crystal	space group	method	remark	formation energy from the elements [eV/atom]
CdZnSSe	Pmn21	r2SCAN+D3(BJ)-ATM	doubtful: it includes the strain energy of another functional's geometry	-0.85
Ba2Au	#38	r2SCAN meta-GGA	-	-0.53
ordered Ta0.25Nb0.75As0.25Sb0.75	#25	DFT-LDA	doubtful: it includes the strain energy of another functional's geometry	-0.27
Zr6ScGa2P3	#12	DFT-LDA	doubtful: it includes the strain energy of another functional's geometry	-0.80
ordered LaAgSi0.5Sn0.5	#156	DFT (PBEsol)	-	-0.61
lanthanum yttrium oxide	#10	r2SCAN meta-GGA	-	-3.73
ordered Cd0.4Mg0.6S0.6Se0.4	#160	MS0	-	-1.17
YBiO2S	#156	DFT (PBEsol)	-	-2.16